## tetragonal Ti5S4 [I4/m], nitrogen incorporated on the sulfur sublattice, 1-in-12 replacement
DFT-HSE06 results
density of states within about 0.4 eV of the Fermi energy: 0.469 states/eV per atom

## trigonal CuCo [P3m1], iron incorporated on the cobalt sublattice (site 5 of 7), 14.3% Fe doping
DFT-r2SCAN results
density of states within about 0.4 eV of the Fermi energy: 0.538 states/eV per atom
spin polarization ratio near the Fermi energy: -47.84 %
net spin magnetic moment per cell: 13.26 μ_B
maximum atom-resolved spin moment: 2.750 μ_B

## tetragonal CrTa2B2 [P4/mbm], titanium incorporated on the chromium sublattice, 1-in-6 replacement
rMS-RPBEl results
density of states within about 0.4 eV of the Fermi energy: 0.303 states/eV per atom

## CaAu6Si2 [P4/mmm]
DFT-HSE06 results
density of states within about 0.4 eV of the Fermi energy: 0.255 states/eV per atom